[r2SCAN] anti-CdI2-type Ag2F, H dopant on a F site, doped with 25% hydrogen (remark: doubtful): DOS near EF (about ±0.4 eV) = 0.135 states/eV per atom
[revTPSS] orthorhombic TaWMo2Si8 (Pmmm), In dopant on a Si site (next to 4 Mo, 5 Si and 1 Ta), doped with 12.5% indium: DOS near EF (about ±0.4 eV) = 0.302 states/eV per atom
[LDA] monoclinic W3MoSi8 (P2/m), neutral vacant W site (site 1 of 2), supercell of 24 atoms: DOS near EF (about ±0.4 eV) = 0.121 states/eV per atom
[r²SCAN+D3(BJ)] trigonal W3NbS7Se (P3m1), Sb dopant on a S site (site 5 of 7), doped with 14.3% antimony: DOS near EF (about ±0.4 eV) = 0.344 states/eV per atom
[LAK] tetragonal WTiO4 (P-421m), neutral antisite Ti on the W sublattice, supercell of 24 atoms: DOS near EF (about ±0.4 eV) = 0.393 states/eV per atom
[PBEsol] orthorhombic TiNbMn3Fe (Cmc21): DOS near EF (about ±0.4 eV) = 1.357 states/eV per atom
[r2SCAN] hexagonal MoN (P63/mmc): DOS near EF (about ±0.4 eV) = 0.414 states/eV per atom
[r2SCAN] Al2Cu (P-3m1), Pd substituting for Cu, 1 in 9 (remark: doubtful): DOS near EF (about ±0.4 eV) = 0.232 states/eV per atom
[GFN1-xTB (tight binding)] orthorhombic Ge3Si2C (Imm2), Bi dopant on a Ge site (next to 2 C), doped with 6.67% bismuth: DOS near EF (about ±0.4 eV) = 0.149 states/eV per atom
[optB86b-vdW] tetragonal CuAl3 (P4/mmm), neutral antisite Al on the Cu sublattice, supercell of 32 atoms (remark: doubtful): DOS near EF (about ±0.4 eV) = 0.347 states/eV per atom
[PBE] orthorhombic TaAlB4 (Pmmm), Ga dopant on an Al site, 1-in-4 replacement: DOS near EF (about ±0.4 eV) = 0.201 states/eV per atom
[r2SCAN] CaSiGe (R3m), Sb substituting for Ge, 25% Sb: DOS near EF (about ±0.4 eV) = 0.329 states/eV per atom
[optB88-vdW] monoclinic Hf5TiMo2N4 (C2): DOS near EF (about ±0.4 eV) = 0.566 states/eV per atom
[PBE] cubic LaIn3 (Pm-3m), neutral H in an interstitial position, supercell of 32 atoms: DOS near EF (about ±0.4 eV) = 0.474 states/eV per atom
[PBEsol] NbMoSe3Te (P3m1), Fe substituting for Nb, 1 in 4: DOS near EF (about ±0.4 eV) = 0.276 states/eV per atom
[r²SCAN+rVV10] tetragonal LaIrGe (I41md), Cd dopant on an Ir site, 1-in-10 replacement: DOS near EF (about ±0.4 eV) = 0.613 states/eV per atom
[GFN1-xTB (tight binding)] orthorhombic NbW2MoSe8 (Pmm2), neutral native Nb interstitial, supercell of 24 atoms (remark: doubtful: the cells may differ in a second way, such as a distortion that only some of them made, so their differences needn't come from the stated change): DOS near EF (about ±0.4 eV) = 0.542 states/eV per atom
[PBE] hexagonal HfB2, neutral H in an interstitial position, supercell of 24 atoms: DOS near EF (about ±0.4 eV) = 0.127 states/eV per atom
[r2SCAN] cubic TiNi5 (F-43m), neutral vacant Ti site, supercell of 24 atoms: DOS near EF (about ±0.4 eV) = 1.304 states/eV per atom
[PBEsol] orthorhombic Ca2Co2O5 (Pbam), Zn dopant on a Co site, 1-in-8 replacement: DOS near EF (about ±0.4 eV) = 0.555 states/eV per atom, DOS spin polarization near EF = -64.62 %, total spin moment per cell = 16.04 μB, largest single-site spin moment (m_max) = 1.703 μB
[BLYP] tetragonal Mg6HgSn (P4/mmm): DOS near EF (about ±0.4 eV) = 0.380 states/eV per atom
[optB86b-vdW] Pt2AgZn (P4/mmm): DOS near EF (about ±0.4 eV) = 0.372 states/eV per atom
[PBE] C54-TiSi2, Hf dopant on a Ti site, 1-in-12 replacement: DOS near EF (about ±0.4 eV) = 0.364 states/eV per atom
[PBE] trigonal PbGe7 (P3m1), neutral native Ge interstitial, supercell of 32 atoms: DOS near EF (about ±0.4 eV) = 0.197 states/eV per atom